With harmonic transition-state theory on optB88-vdW//rev-vdW-DF2, we obtain for the surface reaction Al(CH₃)₂Cl* → Al(CH₃)₂* + Cl* on aluminum-terminated RuAl(100) precovered with 1.9 PF₃/nm² (in-plane cell area 1.07 nm²) (remark: the same calculation in rev-vdW-DF2 missed its lab check on clean surfaces' barriers; may be too fast, as any rise to the separated fragments isn't counted) a log10 of the reactive sticking probability at 300 °C, assuming no blocking by the layer of 0.0.
With HISS, we obtain for C on Si's site next to N on Si's site in diamond cubic Si (Fd-3m) (net spin 1 μB at charge 0 and 0 μB at charge -1) (remark: such values missed their lab check) a 0 K emission peak width (FWHM) for capture of a CBM electron by the 0 charge state of 0.19 eV and a FWHM at 0 K of the luminescence from hole capture by a centre of charge -1 of 0.19 eV.
With PBEsol on HSE06 geometries, we obtain for a pair made of vanadium on the Si site and a vacant Si site in 4H-SiC (4H polytype, charge -2, spin 1/2, on the hexagonal site of Si and the quasi-cubic site of Si, about C1 symmetry, nucleus: C with 3 Si at 1.82 to 1.83 Å, with the most spin) (remark: the ground state is unsure) an isotropic HFCC for ¹³C of 81.1 MHz, a dipolar part of the ¹³C hyperfine interaction, (A∥ − A_iso)/2 of 41.4 MHz and a Voronoi spin population of the atom of 0.473 electrons.
With DFT-r2SCAN, we obtain for an O atom (bonded to 1 Ga and 3 Zn; to 1 Ga and 2 Zn without the defect; 3.70 Å from the defect) at an O vacancy holding one H (charge +1; as H on metal; the missing O was bonded to 1 Ga and 3 Zn; nearest metals Ga at 1.7 Å, Zn at 2.0 Å, Zn at 2.3 Å, Zn at 2.4 Å and Zn at 3.4 Å) in amorphous Ga-Zn-O with Ga:Zn = 1:5 (remark: not checked against measurements; a learned potential made the glass; without the cell's charged background, about 0.2 eV higher per unit of positive charge; with the core hole its sign may differ) an O 1s BE shift (initial state only) vs. mean O BE of the defect-free film of 0.08 eV and an initial-state ΔBE(O 1s) vs. the same atom without the defect of 0.30 eV.